[DFT-LDA] B1 lithium fluoride: formation energy = -3.1 eV/atom; vs measured: formation enthalpy = -147.1 kcal/mol (NaCl type, 298 K)